First-principles data

r2SCAN molecular dynamics run on HBr/Si(100) at a coverage of 6.8 HBr per nm² (starting from the clean p(2×2) buckled-dimer surface), recoil ejection of SiBr3(SiH) from the surface, kick along the outward normal to the group SiBr3(SiH) as a whole, which has 2 Si-Si bonds to the surface and whose Si lies 3.10 Å below the highest atom, 1.18 nm² cell at 0 K, one trajectory after a recoil of 7.341 eV finished: net restoring force F acting on the recoiling SiBr3(SiH) at 453.15 fs = 0.07 eV/Å, net restoring force F acting on the recoiling SiBr3(SiH) at 614.63 fs = 0.07 eV/Å